Simulation summary

Within rVV10, C13H10N4O5 (space group C2) (biaxially strained by -1.5% in the (010) plane) (remark: doubtful) is found to have an orientationally averaged effective hole mass (harmonic average) of 2.897 m₀.

Within optB88-vdW, C12 O12 Ru4 S4 (space group I-43m) (under 4.5 GPa) (remark: doubtful) is found to have an orientationally averaged effective hole mass (harmonic average) of 3.822 m₀.

Within r²SCAN, Bi2 O7 Si2 (space group Fd-3m) (remark: doubtful) is found to have an orientationally averaged effective hole mass (harmonic average) of 2.531 m₀.

Within LDA (VWN), Cl2 Ge1 La2 (space group R-3m) is found to have an orientationally averaged effective hole mass (harmonic average) of 0.811 m₀.

Within LDA, Be1 Cd1 Hg1 Se3 (space group P3m1) (remark: doubtful: the gap is so narrow that the bands may be inverted) is found to have an orientationally averaged effective hole mass (harmonic average) of 0.104 m₀.

Mg1 Se2 Zn1 (space group I-42d) was studied in PBEsol, where its orientationally averaged effective hole mass (harmonic average) equals 0.351 m₀.

Be1 Se5 Zn4 (space group I-4) (at the lattice parameters of BeCd4Se5) was studied in r²SCAN, where its orientationally averaged effective hole mass (harmonic average) equals 0.288 m₀.

C34H44 (space group P-1) (under 1.5 GPa) was studied in LDA, where its orientationally averaged effective hole mass (harmonic average) equals 5.123 m₀.

Within r²SCAN, CsKAu2Cl8 (space group C2) (+4.5% shear strain between [010] and [001]) (remark: doubtful) is found to have an orientationally averaged effective hole mass (harmonic average) of 6.113 m₀.

Within LDA, C10H4N2S2 (space group P-1) is found to have an orientationally averaged effective hole mass (harmonic average) of 1.802 m₀.

alpha-PbO (space group P4/nmm) (shear strain of +2.25% between the [100] and [001] directions) was studied in SG4, where its orientationally averaged effective hole mass (harmonic average) equals 2.568 m₀.

Within LDA, Ge6 Si5 Sn1 (space group C222) is found to have an orientationally averaged effective hole mass (harmonic average) of 0.129 m₀.

Within r²SCAN, Rb2KI3Br6 (space group C2/m) (remark: doubtful) is found to have an orientationally averaged effective hole mass (harmonic average) of 1.319 m₀.

Bi1 Cu1 O2 (space group P63/mmc) was studied in r²SCAN, where its orientationally averaged effective hole mass (harmonic average) equals 1.497 m₀ and its median energy of optical excitations equals 5.158 eV.

Within SCAN+rVV10, Ca1 O6 Y2 Zr1 (space group R3) (remark: doubtful) is found to have an orientationally averaged effective hole mass (harmonic average) of 2.778 m₀.

Within SCAN, O2 Si1 (space group P6322) (remark: doubtful) is found to have an orientationally averaged effective hole mass (harmonic average) of 1.658 m₀.